Simulation summary

compound & space group & theory & incompressibility [GPa] \\
\hline
CoPdNi & P3m1 & EAM (force field) & 156 \\
ScCo$_4$Sn$_2$Ge$_4$ & I-42m & PET-OMat-S (machine-learned potential) & 122 \\